Calculated properties

Compound	System	Method	Remark	Thermodynamic charge transition level ε(+1/0) relative to the valence band maximum of monolayer WS<sub>2</sub> [eV]	E<sub>C</sub> − ε(+1/0) for monolayer WS<sub>2</sub> [eV]	E<sub>t</sub> − E<sub>v</sub> (+1/0), a-HfO<sub>2</sub> [eV]	Thermodynamic transition level (+1/0), energy below the conduction band minimum of amorphous HfO<sub>2</sub> [eV]	Thermodynamic charge transition level ε(+1/-1) relative to the valence band maximum of monolayer WS<sub>2</sub> [eV]	E<sub>C</sub> − ε(+1/-1) for monolayer WS<sub>2</sub> [eV]
tungsten on the hafnium site near the a-HfO<sub>2</sub>/1L-WS<sub>2</sub> interface	2.2 Å from interface 1 in a-HfO<sub>2</sub>, coordinated by 7 O	HSE06+D3(BJ)	one site in one model; one charge is only metastable; the defect moves or rebonds away from this site; not converged with the cell's size; its depth differs with its charge; this method missed its lab check	2.37	-0.30	3.64	1.91	2.16	-0.09